Calculated properties

According to optB88-vdW, neutral antisite ruthenium on the tin sublattice (Ru_{Sn}) in TiRuIrSn (I-4m2, no. 119) (32-atom cell) has a density of states within about 0.4 eV of the Fermi energy of 0.406 states/eV per atom.

At the BEEF-vdW level, Nb2W4PtAl (Pm, no. 6) shows a density of states within about 0.4 eV of the Fermi energy of 0.971 states/eV per atom and a mixing energy relative to W6PtAl and Nb6PtAl in the Pm-3 structure of 24.26 meV/atom.

At the r²SCAN level, a neutral vacant yttrium site (Va_{Y}) in Y2Pt3PdGa4 (P-4m2, no. 115) (30-atom cell) shows a density of states within about 0.4 eV of the Fermi energy of 0.531 states/eV per atom.

According to HSE06, Ba3Nb2TiO9 (P-3m1) has a density of states within about 0.4 eV of the Fermi energy of 0.188 states/eV per atom.

At the HSE03 level, silicon incorporated on the germanium sublattice (Si_{Ge}) in BaAuAl2Ge (I4mm, no. 107) (1 in 5) shows a density of states within about 0.4 eV of the Fermi energy of 0.282 states/eV per atom.

At the r²SCAN+SOC level, iron incorporated on the iridium sublattice (Fe_{Ir}) in HfIrRhSn (I-4m2, no. 119) (20% Fe) (remark: doubtful: the average over energy may be far from the value at the Fermi level itself, and can even change the other way) shows a density of states within about 0.4 eV of the Fermi energy of 0.309 states/eV per atom.

At the BLYP level, Ni4Au (C2/m, no. 12) shows a density of states within about 0.4 eV of the Fermi energy of 1.492 states/eV per atom, a degree of spin polarisation around E_F of -58.42 % and a maximum local spin moment of 0.596 μ_B.

According to vdW-DF-cx, PdNiGe (P4/nmm, no. 129) has a density of states within about 0.4 eV of the Fermi energy of 0.234 states/eV per atom.

According to GGA-PBEsol, Ti substituting for Hf in HfRuNiZn (Pmmm) (25% Ti) has a density of states within about 0.4 eV of the Fermi energy of 0.279 states/eV per atom.

According to GGA-PBEsol, a neutral vacant iridium site (Va_{Ir}) in LaIrIn4 (Pmma, no. 51) (24-atom cell) (remark: doubtful: the average over energy may be far from the value at the Fermi level itself, and can even change the other way) has a density of states within about 0.4 eV of the Fermi energy of 0.439 states/eV per atom.

At the OFR2 level, germanium incorporated on the aluminum sublattice (Ge_{Al}) (site 3 of 3) in NbIr4Al5 (P4/mmm, no. 123) (1 in 20) shows a density of states within about 0.4 eV of the Fermi energy of 0.348 states/eV per atom.

According to r²SCAN+D3(BJ)-ATM, YTiGe (I4/mmm) has a density of states within about 0.4 eV of the Fermi energy of 0.522 states/eV per atom, a degree of spin polarisation around E_F of 27.45 % and a maximum local spin moment of 1.097 μ_B.

At the GGA-PBEsol level, Mg14ZrNi (P-6m2, no. 187) shows a density of states within about 0.4 eV of the Fermi energy of 0.498 states/eV per atom.

According to r²SCAN, Au5CuSn6 (P-31m) has a density of states within about 0.4 eV of the Fermi energy of 0.341 states/eV per atom.

According to r²SCAN, neutral antisite copper on the aluminum sublattice (Cu_{Al}) (next to 11 Al, 2 Cu and 2 Ru) in RuIrCu2Al8 (C222, no. 21) (36-atom cell) has a density of states within about 0.4 eV of the Fermi energy of 0.343 states/eV per atom.

At the LDA level, ThIrAl (P31m) shows a density of states within about 0.4 eV of the Fermi energy of 0.637 states/eV per atom.

At the GGA-PBEsol level, MnFeCoPt (P4mm) shows a density of states within about 0.4 eV of the Fermi energy of 1.175 states/eV per atom, a degree of spin polarisation around E_F of 2.22 %, a Voigt–Reuss–Hill shear modulus of 89.36 GPa, an isotropic Young's modulus in the Voigt–Reuss–Hill (VRH) scheme of 229.6 GPa, an elastic stiffness constant C11 of 284.9 GPa and an elastic stiffness constant C12 of 60.71 GPa.

At the GGA-PBEsol level, lutetium incorporated on the niobium sublattice (Lu_{Nb}) (6-fold site) in Nb3B2 (P4/mbm, no. 127) (16.7% Lu) shows a density of states within about 0.4 eV of the Fermi energy of 0.484 states/eV per atom.

According to GGA-PBEsol, FeCoNi10 (C2/m, no. 12) (remark: doubtful: two programs disagree under PBEsol) has a density of states within about 0.4 eV of the Fermi energy of 1.209 states/eV per atom, a degree of spin polarisation around E_F of -63.68 %, a maximum local spin moment of 2.758 μ_B and a mixing energy relative to CoNi5 and FeNi5 in the Cmmm structure of 1.241 meV/atom.

At the LAK level, a neutral native silicon interstitial (Si_{i}) in PdSi2P3 (Imm2, no. 44) (30-atom cell) (remark: doubtful: the average over energy may be far from the value at the Fermi level itself, and can even change the other way) shows a density of states within about 0.4 eV of the Fermi energy of 0.151 states/eV per atom.

At the LDA level, Y8Ge5S (I-4, no. 82) shows a density of states within about 0.4 eV of the Fermi energy of 0.680 states/eV per atom.

According to GGA-PBEsol, a neutral vacant palladium site (Va_{Pd}) (site 2 of 5) in ZrPd14In (P4/mmm, no. 123) (32-atom cell) has a density of states within about 0.4 eV of the Fermi energy of 1.048 states/eV per atom.

According to r²SCAN, Zr10AlSn5 (Amm2, no. 38) (far pair) has a density of states within about 0.4 eV of the Fermi energy of 0.564 states/eV per atom and a pair interaction energy (negative = attractive) of 0.034 eV.

At the GGA-PBEsol level, marcasite-type CoSe2 shows a density of states within about 0.4 eV of the Fermi energy of 0.720 states/eV per atom.

According to GGA-PBEsol, YPt2Ge (P63/mmc, no. 194) has a density of states within about 0.4 eV of the Fermi energy of 0.398 states/eV per atom.

At the r²SCAN level, Ag substituting for Cu in Hf6PdCu (C2/m) (1 in 4) shows a density of states within about 0.4 eV of the Fermi energy of 0.855 states/eV per atom.

At the WC level, palladium incorporated on the aluminum sublattice (Pd_{Al}) (site 1 of 2) in D022 VAl3 (I4/mmm, no. 139) (1 in 27) shows a density of states within about 0.4 eV of the Fermi energy of 0.460 states/eV per atom.

According to r²SCAN-L, Sb substituting for Se (site 2 of 4) in 6R-TaSe2 (R3m) (1 in 16) has a density of states within about 0.4 eV of the Fermi energy of 0.569 states/eV per atom.

According to HSE06, Pt7Sn (Fm-3m, no. 225) has a density of states within about 0.4 eV of the Fermi energy of 0.762 states/eV per atom.

According to HSE06, neutral interstitial hydrogen (H_{i}) in MgIr3 (I4/mmm, no. 139) (32-atom cell) has a density of states within about 0.4 eV of the Fermi energy of 0.469 states/eV per atom.

According to LDA, Hf2Ti3MoSi4 (Pm, no. 6) has a density of states within about 0.4 eV of the Fermi energy of 0.534 states/eV per atom.

According to r²SCAN, a neutral vacant gallium site (Va_{Ga}) (site 1 of 5) in Y3AgGa12 (P4/mmm, no. 123) (32-atom cell) has a density of states within about 0.4 eV of the Fermi energy of 0.338 states/eV per atom.